| formula | space group | case | functional | remark | result |
|---|---|---|---|---|---|
| zinc-blende ZnSe | F-43m | Cu on Zn's site | DD-RSH-CAM | - | d_min(Cu–Se), q = 0 2.42 Å; Cu off-site displacement, q = 0 0.03 Å; d_min(Cu–Se), q = -1 2.43 Å; Cu off-site displacement, q = -1 0.00 Å |
| gamma-InSe | - | interstitial copper (Cu_i) | DD-RSH-CAM | - | d_min(Cu–Se), q = +1 2.35 Å |
| monoclinic As2Se3 | C2/m | substitutional copper impurity at the arsenic site (CuAs), on the 4i site with 6 Se neighbours at a mean 2.68 Å | r2SCAN+rVV10 | this charge state isn't settled | d_min(Cu–Se), q = 0 2.36 Å; Cu off-site displacement, q = 0 0.14 Å |
| cristobalite-like GeSe2 | I-42d | interstitial copper (Cu_i) | DD-RSH-CAM | this charge state isn't settled | d_min(Cu–Se), q = +2 2.50 Å; d_min(Cu–Se), q = +1 2.50 Å; d_min(Cu–Se), q = -1 2.39 Å |